DFT results

Task: estimate the DFT (PBEsol) result for a Se atom occupying a Te lattice site (SeTe) in a sheet of MoTe2 (1-in-24 replacement).
Answer: IP 4.96 eV